At the r²SCAN+rVV10 level, La₃NTe [Cmcm] shows an enthalpy of formation of -1.4 eV atom⁻¹.

At the a learned potential, on slabs that it relaxed and DFT didn't level, Nb5Ge3 [I4/mcm] (face: (0 0 1)) shows an area-weighted surface energy of the Wulff shape (MLIP-relaxed slabs, no DFT relaxation) of 2.42 J/m², a relative area of the predominant {hkl} family on the equilibrium crystal shape (ECS), from MLIP-optimized slabs without DFT reoptimization of 30 %, a flatness of the equilibrium crystal shape from slabs relaxed with a machine-learning potential rather than DFT of 1.15, an equilibrium crystal shape (ECS) elongation from MLFF-relaxed slabs without DFT relaxation of 1, an equilibrium morphology sphericity (slabs optimised by ML potential, not by DFT) of 0.98 and an A({001})/A_total in the Wulff construction (slabs relaxed by MLIP only, not DFT) of 3 %.

At the RPBE level, the Pd₂Cu₉Au₂Zn₃Sb₂(001) surface [I4/mmm] (slab: large) shows a RPBE ΔE_ads(*S) of 0.37 eV.

According to r²SCAN+rVV10, KNaNb₂Te₄ [P-3m1] has a mean atomic volume of 26 A^3/atom.

According to the study of a defect in HSE06 (with r²SCAN+rVV10's lattice and size correction), interstitial H in Se6S [C2] has an E_C − E_D (HSE06) of 1.11 eV, an acceptor transition level of the defect above the valence band maximum (HSE06) of 0.80 eV, a deepest defect level from the nearest band edge (HSE06) of 0.80 eV and a HSE06 formation energy of H_i⁺ at the VBM (H₂ gas reference) of 0.91 eV.

At the DFT-r2SCAN level, the Fe₆CoGe(01-18) surface [R-3m] shows a surface formation energy of 2.2 J/m².

At the DFT-r2SCAN level, HfW₂Mo₉N₆ [Imm2] shows a net magnetic moment μ of 0.0 Bohr magnetons per atom.

At the DFT-r2SCAN level, LiBaP [P6₃/mmc] shows a net magnetic moment μ of 0.0 Bohr magnetons per atom.